[r2SCAN meta-GGA] Ir2BiO6 [P-31m, #162], (11-20)-oriented surface, 5.3 Å thick film (remark: not the ground state): computed bandgap energy = 0.0 eV
[r2SCAN meta-GGA] MgCoB [P4/nmm, #129], (100)-oriented surface, 10.5 Å thick film: ⟨d_NN⟩ = 2.175 Å, z_max − z_min of the slab's atomic positions = 8.806 Å, shortest interatomic distance = 1.924 Å
[r2SCAN meta-GGA] Y4SeS2 [R-3m, #166], (11-20)-oriented surface, 7.7 Å thick film: ⟨d_NN⟩ = 2.686 Å, z_max − z_min of the slab's atomic positions = 6.247 Å, shortest interatomic distance = 2.600 Å
[r2SCAN+SOC] PdCuAl2 [Fm-3m], (110) surface, 12.7 Å film: average DOS within approximately ±0.2 eV of the Fermi level = 0.280 states/eV per atom
[GGA-PBEsol] ScCu2Ga3 [P6/mmm]: average DOS within approximately ±0.4 eV of the Fermi level = 0.303 states/eV per atom
[mBEEF] Hf3Al2 [P42/mnm, #136], (100)-oriented surface, 15.0 Å thick film: average DOS within approximately ±0.2 eV of the Fermi level = 1.036 states/eV per atom
[SG4] Rb2TeSe2 [Cmc21, #36]: volume = 33 Å³ per atom
[DFT-LDA] CaSb [P63/mmc, #194]: enthalpy of formation = -1.0 eV/atom